InIrO4 in P21/c, (11-1) surface | r²SCAN+rVV10 | surface formation energy 1.32 J m⁻²
ordered Bi2Te1.5Se1.5 in R3m | HSE06 | calculated direct gap Eg^dir 0.68 eV | calculated band gap in the presence of spin-orbit coupling 0.11 eV
Cu16CoGa15Se24S8 in P1 | r2SCAN | formation enthalpy -0.59 eV per atom
RbScO2 in P63/mmc | r2SCAN | formation enthalpy -2.94 eV per atom
YAgGa in C2/m | r²SCAN, harmonic | frequency of the lowest-lying optic mode at the Brillouin-zone centre (r²SCAN, imaginary taken as negative) 64 1/cm | highest q = 0 phonon frequency from the analytic part of the r2SCAN dynamical matrix 212 1/cm | DFT (r2SCAN) frequency of the lowest-lying period-doubling lattice mode (imaginary taken as negative) 48 1/cm | r²SCAN minimum phonon frequency (negative if imaginary, otherwise set to 0) 0 1/cm | highest frequency in the r²SCAN phonon dispersion 218 1/cm | mean phonon wavenumber at the r²SCAN level 123 1/cm
Zr15VO32 in P1 | r²SCAN0 | calculated band gap 4.14 eV
Ca2Zn3Ga5 in Ibam | r²SCAN+rVV10 | volume 18.6 Å³ per atom
Zr3Ti2Ge3 in P63/mcm | r2SCAN | modulus of rigidity 86 GPa | modulus of elasticity in tension 213 GPa
MgPt3 in Pm-3m, (111) surface | r2SCAN | E_ads(C) from r2SCAN 1.646 eV | ΔE_CH3* (r2SCAN) 0.52 eV | difference in adsorption energy (C minus CH3) at the r2SCAN level 1.13 eV
Ca4In6O13 in Iba2 | HSE06 | calculated direct gap Eg^dir 2.10 eV | calculated density 5.45 g/cc | energy relative to competing phases 99 meV atom⁻¹
ordered MgSn0.5Si0.5As2 in I-4 | G0W0 with spin-orbit coupling | calculated band gap 2.05 eV
Ti2V4O9 in P-3c1, (01-12) face | r2SCAN | surface formation energy 1.43 J m⁻²
Ca6Sn2O in Fm-3m, (311) face | r2SCAN | surface formation energy 0.84 J m⁻²
rocksalt scandium bismuthide in Fm-3m | r2SCAN | formation enthalpy -0.84 eV per atom
NiTa2O6 (nickel tantalate) in P42/mnm | r²SCAN+U | formation enthalpy -2.79 eV per atom
MgMoTeO6 (magnesium telluromolybdate) in P21212 | r²SCAN+rVV10 | modulus of rigidity 37 GPa | modulus of elasticity in tension 94 GPa
CdAu2F8 in P4/mcc | r2SCAN | bulk modulus B0 26 GPa
Tm2CuGe2O8 in Cm | HSE06 | calculated density 7.34 g/cc | energy relative to competing phases 10 meV atom⁻¹
BaPdO3 in Pm-3m | r2SCAN (remark: the magnetic order is undecided) | net spin moment 0.11 μB per atom
LuNi5 in P6/mmm | r2SCAN (remark: another defect is cheaper) | energy cost of the most favourable interchange of two atoms of different species 4.14 eV
Li3LaPd2 in P6/mmm, (10-13) face | r2SCAN | workfunction 3.02 eV
chalcopyrite CdSiSb2 | HSE06+D3 | volume 28.8 Å³ per atom
HfZr5Si4 in P4/m, (100) surface | r2SCAN | workfunction 3.59 eV
HfPtZn2 in Fm-3m | r2SCAN | volume 15.3 Å³ per atom
BaMn2O4 in Pbcm | r2SCAN | volume 13.2 Å³ per atom
PbZrO4 in P2/c, (010) face | r²SCAN+rVV10 | electron affinity (semilocal DFT) 4.99 eV | E_vac − E_VBM (semilocal DFT) 7.30 eV
Re2B3 in P63/mmc | r2SCAN | net spin moment 0.00 μB per atom
TmFe3Si2 in Pmmn | r2SCAN | average vacancy-set energy 1.67 eV
Hf2TaSi2 in P4/mbm, (211) face | the study of adsorption in BEEF-vdW (on RPBE's structures) | standard deviation of the hydrogen adsorption energy over the BEEF-vdW ensemble 0.06 eV
BiIn3S2 in I4/mmm | r²SCAN+rVV10 | formation enthalpy -0.37 eV per atom
ZrSi2-type hafnium digermanide | r2SCAN | modulus of rigidity 74 GPa | modulus of elasticity in tension 185 GPa
CsCl-type VTc, (210) face | r2SCAN | workfunction 4.18 eV